Ga1 Ir1 Y1 (Pnma, orthorhombic), point defect Sc_Y, 1 out of 8 by r²SCAN → density of states within about 0.4 eV of the Fermi energy 0.551 states/eV per atom
Ag6 Al1 In1 (P4/mmm, tetragonal), point defect Pb_Ag (next to 8 Ag, 2 Al and 2 In), 1 out of 24 by PBEsol → density of states within about 0.4 eV of the Fermi energy 0.283 states/eV per atom
Cu1 Rh3 Y2 (R-3m, rhombohedral), point defect Ag_Cu, 1 out of 4 by HISS → density of states within about 0.4 eV of the Fermi energy 0.545 states/eV per atom
Ag4 Au5 (I4/mmm, tetragonal), neutral point defect Ag_i, 27 atoms per supercell by TM → density of states within about 0.4 eV of the Fermi energy 0.293 states/eV per atom